Computed values

ZnBeTe2 (P-4m2)
functional: r2SCAN+rVV10
density: 5.43 g/cm³
energy above competing phases: 18 meV/atom
cohesive energy: 3.12 eV/atom

Zn16Hf15MoO48 (P1)
functional: DFT (r2SCAN)
volume: 11.7 Å³ per atom